Simulation summary

crystal & space group & functional & total magnetic moment per atom [Bohr magnetons per atom] \\
\hline
CoMgLiNaF6 & R3, No. 146 & CAM-B3LYP & 0.30 \\